Task: estimate the DFT-PBE result for CoIr$_{2}$Si$_{6}$ (cobalt iridium silicide) [P$\bar{3}$m1] ([1$\bar{1}$00] axis strained uniaxially by +1%).
Answer: N(E) within ~0.2 eV of E$_{F}$ 0.331 states/eV per atom, strain energy per atom 0.552 meV per atom and σ (uniaxial, tension positive) 1.227 GPa

Q: What does DFT (LDA) give for ScAg$_{2}$In intermetallic [Fm$\bar{3}$m]?
A: The N(E) within ~0.2 eV of E$_{F}$ is 0.370 states/eV per atom and the mean magnitude of the group velocity on the Fermi surface is 6.344 10⁵ m/s.

Task: estimate the DFT-PBE result for Cd$_{4}$O$_{8}$SiSn [I$\bar{4}$] ([001] axis strained uniaxially by +0.75%).
Answer: strain energy per atom 0.133 meV per atom and σ (uniaxial, tension positive) 0.349 GPa

Task: estimate the DFT (LDA) result for alpha-AgF$_{2}$ (+3% isotropic strain within the (001) plane).
Answer: N(E) within ~0.4 eV of E$_{F}$ 0.504 states/eV per atom

Task: estimate the DFT (LDA) result for a 2D sheet of ordered SnS$_{0.5}$Se$_{0.5}$ (in the Ge$_{2}$SSe lattice).
Answer: CBM depth below vacuum 3.45 eV

Task: estimate the PBE+U result for B$_{2}$Cs$_{3}$O$_{12}$V$_{3}$ [P$\bar{6}$2m].
Answer: net magnetization 0.00 Bohr magnetons per atom

Q: What does DFT (LDA) give for MgZn2PSb [P4mm]?
A: The volume per atom is 20.7 Å^3/atom.

Q: What does SevenNet-0 (machine-learned potential) give for Zn5Se3Te2 [Imm2] (+1% uniaxial strain along [001])?
A: The volume per atom is 25.9 Å^3/atom.